1. bare monoclinic HfO2(-111), surface Hf atom (bonded to 6 O, and to C of the adsorbate; 0.9 Å below the adsorbate-free surface's top heavy atom) beside intact adsorbed ZnEt2, coverage 0.76 per nm²: r2SCAN on r2SCAN+rVV10 geometries Bader atomic charge q(Hf) in the electronic ground state 2.62 e, Hf Bader charge (core-hole state, incl. hole charge) 2.72 e